First-principles data

amorphous InGaZnO4 with a low mass density of 4.75 g cm⁻³, O atom (bonded to 2 In and 1 Ga; 3.94 Å from the defect) at an O vacancy holding one H (charge +1; as H on metal; the missing O was bonded to 3 In; nearest metals In at 2.2 Å, In at 2.2 Å, In at 3.0 Å, Zn at 3.2 Å and In at 3.7 Å) | HSE06 on r2SCAN geometries (remark: such values missed their lab check; a learned potential made the glass) | ¹⁷O quadrupole coupling C_Q (eQV_zz/h): 4.52 MHz